At the PBEsol level, Pb3ZnS2Se2 in R3m (on the lattice of Pb3CdS2Se2) shows a theoretical smallest valence-to-conduction band gap at the same k-point of 0.584 eV.
At the PBEsol level, dolomite (CaMgC2O6) shows a theoretical smallest valence-to-conduction band gap at the same k-point of 5.433 eV.
According to DD-r2SCANH, Ag2ZnSiSSe3 in Cm (-1.6% biaxial strain in the (100) plane) has a theoretical smallest valence-to-conduction band gap at the same k-point of 2.029 eV.
At the r2SCAN level, In2AlP2As in I-4m2 (-1.6% biaxial strain in the (001) plane) shows a theoretical smallest valence-to-conduction band gap at the same k-point of 1.390 eV.
According to HSE12s, MgCdPbZnSe4 in I-4 has a theoretical smallest valence-to-conduction band gap at the same k-point of 2.810 eV.
At the optB86b-vdW level, PbSn2Se2Te in P3m1 (remark: doubtful: the gap is so narrow that the bands may be crossed or inverted) shows a theoretical smallest valence-to-conduction band gap at the same k-point of 0.107 eV.
At the r2SCAN0 level, CaMgC3 in Pmn2_1 shows a theoretical smallest valence-to-conduction band gap at the same k-point of 3.404 eV.
According to HSE06, zinc blende BeSe (+2.4% biaxial strain in the (111) plane, other dimensions held) has a theoretical smallest valence-to-conduction band gap at the same k-point of 4.988 eV, a ΔE vs. the undeformed cell of 11.84 meV/atom and an average in-plane normal stress (+ tensile, − compressive) of 4.493 GPa. In the lab, unstrained BeSe (zincblende, F-43m) shows a smallest direct gap of 5.5 eV (direct gap at zone centre).
According to RS-DDH, Cu3In3SiSe8 in P-4 has a theoretical smallest valence-to-conduction band gap at the same k-point of 1.317 eV.
According to TASK, K2Li4LaAcAs4 in C2/m (+0.5% biaxial strain in the (001) plane) has a theoretical smallest valence-to-conduction band gap at the same k-point of 1.962 eV.
According to r2SCAN, CuAlSnSe4 in I-4 has a theoretical smallest valence-to-conduction band gap at the same k-point of 0.953 eV.
At the r2SCAN0 level, Li3NbSeTe3 in R3m shows a theoretical smallest valence-to-conduction band gap at the same k-point of 1.846 eV.
According to HSE06, NaNb3O8 in C2/c has a theoretical smallest valence-to-conduction band gap at the same k-point of 4.539 eV.
According to HSE06, CuInAl3GaO8 in R3m (-1% biaxial strain in the (0001) plane) has a theoretical smallest valence-to-conduction band gap at the same k-point of 1.564 eV, a ΔE vs. the undeformed cell of 2.203 meV/atom and an average in-plane normal stress (+ tensile, − compressive) of -3.534 GPa.
According to HSE06, Mg2BN2Br in C2/c has a theoretical smallest valence-to-conduction band gap at the same k-point of 5.095 eV.
According to MS2, LiScAuTl in F-43m (remark: doubtful: the gap is so narrow that the bands may be crossed or inverted) has a theoretical smallest valence-to-conduction band gap at the same k-point of 1.021 eV.